Computed values

ScVSn2 in Pmn21 was studied in DFT-PBEsol, where its ΔEf equals -0.17 eV per atom. A sheet of Zr2VSe6 was studied in DFT-PBE, where its ΔEf equals -1.09 eV per atom.